An O atom (neighbours In at 2.06 Å (which has 4 O), In at 2.16 Å (5 O), Zn at 2.16 Å (4 O), In at 2.34 Å (6 O); 2.42 Å from the defect) at an O vacancy (charge +2; the missing O was bonded to 2 In and 2 Zn; nearest metals Zn at 1.9 Å, Zn at 2.3 Å, In at 2.3 Å, In at 3.0 Å and Zn at 3.3 Å) in underdense amorphous InGaZnO4 of density 4.75 g/cm³ (1 eV broadening, energy scale calibrated to ZnO's measured peak) was studied in LAK with a full core hole on r2SCAN geometries (remark: not checked against measurements; a learned potential made the glass; the structure isn't a minimum in HSE06; includes a lasting rearrangement of the glass), where its O K-edge σ_abs at peak 1 of 2 equals 0.90 Mb and its cross section at the 2nd of 2 maxima in the O K-edge NEXAFS equals 0.61 Mb.